Calculated properties

Crystal; Space group; System; Functional; Remark; Result
Rb3KNa2Bi2; P3m1; Te substituting for Bi (site 1 of 2), 1 in 8; r2SCAN+rVV10; doubtful; "net spin magnetization integrated over the cell 0.250 μB; highest spin moment of any atom 0.012 μB"
S1 Se1 Si1; C2/m; As atom occupying a S lattice site, 6.25% As doping; optB86b-vdW; -; "net spin magnetization integrated over the cell 1 μB; highest spin moment of any atom 0.333 μB"
LiNbO3 (lithium niobium oxide); Pm; P atom occupying an O lattice site (2-fold site), site fraction 1/18; PBEsol+SOC; -; "net spin magnetization integrated over the cell 1 μB; highest spin moment of any atom 0.306 μB; maximum absolute site-resolved orbital moment m_orb 0.003 μB"
HfTaFe4; F-43m; neutral Ta vacancy, 24-atom cell; rSCAN; doubtful; net spin magnetization integrated over the cell 29.13 μB